With DFT-LDA, we obtain for intermetallic Pt$_{2}$PbGa$_{2}$ (space group P6$_{3}$/mmc, hexagonal) (keeping the Pt$_{2}$PbSi$_{2}$ lattice) a DOS near E$_{F}$ (about ±0.2 eV) of 0.342 states/eV per atom. Calculations on chalcopyrite CuGaTe2 (space group I-42d) (+1.5% uniaxial strain along [100]) with DFT-LDA yield a mean atomic volume of 26.0 Å³ per atom. With GGA-PBEsol, we obtain for MgSnSi2O7 (space group C2) (on the lattice of MgTiSi2O7) a median photon energy hν for optical transitions of 11.32 eV. With GGA-PBEsol, we obtain for Cu$_{4}$Al$_{2}$InBS$_{8}$ (space group C2, monoclinic) ((001)-plane biaxial strain: +1%) a mean atomic volume of 17.8 Å³ per atom. With r2SCAN meta-GGA, we obtain for V2MoAl (space group P42/mmc) (-1% uniaxial strain along [110]) a mean atomic volume of 14.2 Å³ per atom. Calculations on Cs4Ag2AsSb (space group Amm2) with PET-OMat-S (machine-learned potential) yield a shear modulus (VRH average) of 4.74 GPa, a VRH Young's modulus of 12.77 GPa, a ν$_{H}$ of 0.347, a longitudinal sound velocity v$_{l}$ (polycrystalline) of 2.070 km/s, a polycrystalline transverse sound velocity of 1.001 km/s and a Debye temperature from elastic constants of 96.79 K. With PBEsol+SOC, we obtain for NbPSe (space group P4/nmm, tetragonal) a DOS near E$_{F}$ (about ±0.2 eV) of 0.548 states/eV per atom. Calculations on the platinum palladium antimonide PtPdSb$_{4}$ (space group P4/mmm, tetragonal) with OFR2 yield a DOS near E$_{F}$ (about ±0.4 eV) of 0.336 states/eV per atom.